Formula & Space group & System & measured & Method & Remark & Bulk modulus [GPa] \\
\hline
UAs & Fm-3m & - & bulk modulus = 100.7 GPa (6-coordinated) & DFT-PBEsol & - & 99 \\
rhombohedral SrGeF & R3̄m, No. 166 & - & - & DFT-PBEsol & - & 59 \\
orthorhombic DyLuNi₂Ga₄ & Amm2, No. 38 & - & - & MACE-MPA-0 (machine-learned potential) & not the ground state & 92 \\
Cd2Sn2SeS3 & I4/mmm & - & - & PET-MAD-S 1.6 (machine-learned potential) & - & 60 \\
tetragonal RhCo₃Ni₂Ga₆ & I4/mmm, No. 139 & lattice parameters set to RhCo₃Ni₂Al₆ values & - & DFT (r2SCAN) & doubtful & 197 \\
tetragonal Nb₄AlSn & I422, No. 97 & - & - & DFT-PBEsol & - & 163 \\
cubic TaCu₃ & Fm3̄m, No. 225 & - & - & PET-OMAD-S (machine-learned potential) & - & 176 \\
Mn3NiSi4 & R3 & - & - & SevenNet-0 (machine-learned potential) & - & 173 \\
cubic LuNi₆Se₈ & Fm3̄m, No. 225 & - & - & DFT-PBEsol & - & 77 \\
tetragonal FeCu₇ & I4/mmm, No. 139 & - & - & PET-OMat-S (machine-learned potential) & - & 141 \\
cubic Y₃Ga₅O₁₂ & Ia3̄d, No. 230 & - & bulk modulus = 175 GPa (garnet, single crystal, from measured elastic constants, Brillouin scattering) & DFT-PBEsol & - & 169 \\
orthorhombic CdHg₃STe₃ & Pmm2, No. 25 & - & - & DFT-PBEsol & - & 45 \\
hexagonal YAu₃B₂ & P6/mmm, No. 191 & - & - & DFT (r2SCAN) & - & 157 \\
tetragonal NbFeIr₂ & P4/mmm, No. 123 & - & - & DFT-PBEsol & - & 290 \\
orthorhombic Ga₂AlP₃ & C222, No. 21 & - & - & PET-OMat-S (machine-learned potential) & - & 77 \\
orthorhombic Mg₂Hg₂S₃Te & Pmmm, No. 47 & - & - & SevenNet-l3i5 (machine-learned potential) & - & 62 \\
tetragonal YTaN₂O & P4mm, No. 99 & P = 10 GPa & - & DFT (r2SCAN) & - & 202 \\
MnPd11 & Immm & - & - & DFT-PBEsol & not the ground state & 196 \\
Ni3PdPt4Pb4 & Cm & - & - & SevenNet-l3i5 (machine-learned potential) & - & 124 \\
Co3Au3Sn2 & P-4m2 & - & - & MACE-MPA-0 (machine-learned potential) & - & 130 \\
tetragonal Ni₃CdAl₂ & P4/mmm, No. 123 & - & - & PET-OMat-S (machine-learned potential) & - & 134 \\
triclinic K₂Ga₂IBr₅ & P1, No. 1 & - & - & DFT (r2SCAN) & - & 12 \\
triclinic C₆H₁₂P₂O₈ & P1̄, No. 2 & - & - & rVV10 & - & 14 \\
Y4NO3 & Pm-3m & - & - & DFT-PBEsol & - & 169 \\